DFT results

rev-vdW-DF2 gives an adlayer of SiH on Si-terminated Mo5Si3(110) (1.01 nm² cell) (remark: not checked against measurements) a mean formation energy per adsorbate at 1.0 per nm², against SiH$_4$(g) and H$_2$(g) of -0.55 eV, a mean formation energy per adsorbate at 6.0 per nm², against SiH$_4$(g) and H$_2$(g) of -0.53 eV, a mean formation energy per adsorbate at 8.0 per nm², against SiH$_4$(g) and H$_2$(g) of -0.46 eV, a mean formation energy per adsorbate at 9.9 per nm², against SiH$_4$(g) and H$_2$(g) of -0.37 eV, a mean formation energy per adsorbate at 10.9 per nm², against SiH$_4$(g) and H$_2$(g) of -0.33 eV and a mean formation energy per adsorbate at 11.9 per nm², against SiH$_4$(g) and H$_2$(g) of -0.25 eV.
r²SCAN+rVV10//rev-vdW-DF2 gives SiF-covered Si-terminated C54-TiSi$_2$(111) (simulation cell of 1.36 nm² in the surface plane) (remark: not checked against measurements; at best metastable in rev-vdW-DF2) an integral formation energy per adsorbate at 5.9 nm⁻² coverage, vs. HF(g), SiH$_4$(g) and H$_2$(g) of -1.50 eV.